Computed values

1. L12 VRh3, uniaxial strain ∥ [001]: +1.2%: HSE06 hybrid DFT near-Fermi-level density of states (DOS, window half-width ≈ 0.2 eV) 0.385 states/eV per atom, average Fermi velocity 6.492 10⁵ m/s, strain-induced change in total energy 1.957 meV per atom, axial stress under uniaxial loading (tensile positive) 4.026 GPa
2. Sr2HgO2Br2 [C2/m]: r2SCAN+D3(BJ) (remark: without LO-TO splitting) highest optical phonon frequency at Γ 597 cm^-1
3. copper indium antimonide Cu2In2Sb [No. 164]: DFT (PBEsol) near-Fermi-level density of states (DOS, window half-width ≈ 0.2 eV) 0.413 states/eV per atom
4. Mg2BiSbO6 [No. 148]: r2SCAN+D3(BJ) lowest Γ-point phonon frequency excluding acoustic modes (imaginary reported as negative) 102.2 cm^-1, ⟨ε∞⟩ 4.145, isotropically averaged refractive index n(λ → ∞) 2.036, birefringence n∥ − n⊥ relative to the optic axis 0.182
5. MgCd3SeTe3 [Amm2]: r2SCAN meta-GGA heat of formation -0.73 eV atom⁻¹
6. MgHgS2 [Pmc21]: r2SCAN meta-GGA hole eff. mass (directional harmonic avg.) 0.567 m₀, energy relative to the P-4m2 phase -1.78 meV per atom
7. K2CoF2Br2 [No. 12], (001) biaxial strain, ε = +2%: r2SCAN meta-GGA lowest Γ-point phonon frequency excluding acoustic modes (imaginary reported as negative) 64.93 cm^-1
8. Al4AsSb3 [No. 156], uniaxial strain ∥ [0001]: +3%: DFT (PBEsol) lowest Γ-point phonon frequency excluding acoustic modes (imaginary reported as negative) 41.38 cm^-1, average κL at 300 K 23.39 W/mK, lattice contribution to the thermal conductivity normal to the c axis at 300 K 25.09 W/mK, c-axis κ_lat at 300 K 20.00 W/mK, mean phonon thermal conductivity κph at 300 K, excluding phonon-isotope scattering 23.77 W/mK
9. LiI [P-3m1], +1% uniaxial strain along [1-100]: PET-OMat-S+D3(BJ) (machine-learned potential) lowest Γ-point phonon frequency excluding acoustic modes (imaginary reported as negative) 46.76 cm^-1
10. indium gallium aluminum phosphide In2GaAl3P6 [No. 156]: SOGGA (remark: doubtful) electron effective mass m* 0.17 m₀
11. MnNiP4 [P2/m]: TM (remark: doubtful: it includes the strain energy of another functional's geometry) heat of formation -0.49 eV atom⁻¹
12. Sr2SiF8 [No. 12]: DFT (PBEsol) (remark: doubtful) hole eff. mass (directional harmonic avg.) 2.558 m₀